{"formula": "tetragonal YAgTe₂", "sg": "P4̄2₁m, #113", "case": "yttrium-on-silver antisite defect, optimal growth conditions for forming the defect", "xc": "r²SCAN+rVV10 with HSE06 band edges", "midgap formation energy [eV]": 1.82}
{"formula": "CuAu-ordered GaAlN₂", "case": "gallium vacancy, optimal growth conditions for forming the defect", "xc": "r²SCAN with HSE06 band edges", "midgap formation energy [eV]": 7.35}
{"formula": "tetragonal LaNbO₄", "sg": "I4₁/a, #88", "case": "interstitial hydrogen atom, optimal growth conditions for forming the defect", "xc": "r²SCAN with HSE06 band edges", "remark": "further charges may be stable", "midgap formation energy [eV]": 0.99}
{"formula": "monoclinic BaCa₅Te₆", "sg": "C2/m, #12", "case": "fluorine substitutional on tellurium, 4i site, fractional coordinates 0.26, 0, 0.74, growth regime where this defect forms most readily", "xc": "r²SCAN+rVV10 with HSE06 band edges", "remark": "further charges may be stable", "midgap formation energy [eV]": 0.43}